Calculated properties

Crystal, Symmetry, Functional, Electron effective mass [m_0]
Zn5S4Te, I-4m2, DFT-HSE06, 0.19